First-principles data

SrGa6 (Pm-3m, no. 221) by LDA => formation enthalpy 0.11 eV per atom
ordered Ga0.5In0.5P0.5As0.5 (Pmm2, no. 25) by WC => formation enthalpy -0.25 eV per atom
SnGe2STe2 (P-3m1, no. 164) by mBEEF (remark: doubtful: it includes the strain energy of another functional's geometry) => formation enthalpy -0.05 eV per atom
stillwellite-type CaBPO5 by AM05 (remark: doubtful: it includes the strain energy of another functional's geometry) => formation enthalpy -2.65 eV per atom
Tl2TeS4 (C2/m, no. 12) by PET-OMat-S+D3(BJ) (machine-learned potential) => formation enthalpy -0.11 eV per atom
Co3PtNi4 (P4/mmm, no. 123) by OFR2 (remark: doubtful: it includes the strain energy of another functional's geometry) => formation enthalpy 0.02 eV per atom
BaZnBi2 (I4/mmm, no. 139) by PBEsol => formation enthalpy -0.52 eV per atom
Sr2HfSe4 (P2_1/m, no. 11) by PBEsol => formation enthalpy -1.63 eV per atom
YTiPt2 (P4/mmm, no. 123) by r2SCAN => formation enthalpy -1.08 eV per atom
Au3Al (I4/mcm, no. 140) by AM05 (remark: doubtful: it includes the strain energy of another functional's geometry) => formation enthalpy -0.24 eV per atom
YGaBr6 (Fm-3m, no. 225) by LDA => formation enthalpy -1.40 eV per atom
Sc2Pt9Ga (P4/mmm, no. 123) by LDA => formation enthalpy -0.89 eV per atom
Ga3Al5N7P (P3m1, no. 156) by PET-MAD-S 1.6 (machine-learned potential) => formation enthalpy -1.07 eV per atom
TiHf2TaSi4 (Pmmm) by PBEsol => formation enthalpy -0.48 eV per atom
CsNa2AsSe4 (I-42m, no. 121) by PET-MAD-S 1.6+D3(BJ) (machine-learned potential) => formation enthalpy -0.90 eV per atom
Ti4TaAl5 (P4/mmm, no. 123) by HSE06 (remark: doubtful: it includes the strain energy of another functional's geometry) => formation enthalpy -0.43 eV per atom
Hf4PtSe6Te4 (P3m1, no. 156) by LDA (remark: doubtful: it includes the strain energy of another functional's geometry) => formation enthalpy -0.96 eV per atom
Ni3Ir2Si5 (C2/m) by r2SCAN => formation enthalpy -0.32 eV per atom
RbZn4As3 (P4/mmm, no. 123) by r2SCAN => formation enthalpy -0.40 eV per atom
YHfZr6Cu4 (I4mm, no. 107) by LDA (remark: doubtful: it includes the strain energy of another functional's geometry) => formation enthalpy -0.09 eV per atom
MnZn2 (P4/mmm, no. 123) by PET-OMat-S (machine-learned potential) (remark: not the ground state) => formation enthalpy 0.17 eV per atom
Sc3SnC2 (P6_3/mmc, no. 194) by PBEsol => formation enthalpy -0.60 eV per atom
SnMo2S4Te2 (Cm) by r2SCAN+rVV10 => formation enthalpy -0.56 eV per atom
PtCoAl (Pnma, no. 62) by MACE-MPA-0 (machine-learned potential) => formation enthalpy -0.56 eV per atom
SnGe2SeTe2 (I4/mmm, no. 139) by vdW-DF-cx (remark: doubtful: it includes the strain energy of another functional's geometry) => formation enthalpy -0.21 eV per atom
CO2-I by LDA => formation enthalpy -1.44 eV per atom
Ag2AuCu5 (Amm2) by PBEsol => formation enthalpy 0.04 eV per atom
TiBi (P213) by mBEEF => formation enthalpy -0.20 eV per atom
GdC2 (C2/m, no. 12) by PET-OMat-S (machine-learned potential) => formation enthalpy -0.30 eV per atom; vs measured: GdC2 (I4/mmm): formation enthalpy -25 kcal/mol (298 K)
BaIrPbO6 (P312) by PBEsol (remark: doubtful) => formation enthalpy -1.33 eV per atom
TiV2Co (Immm, no. 71) by MACE-MPA-0 (machine-learned potential) => formation enthalpy -0.15 eV per atom
Sm2MnTiO6 (P2_1/c, no. 14) by PBE+U => formation enthalpy -3.44 eV per atom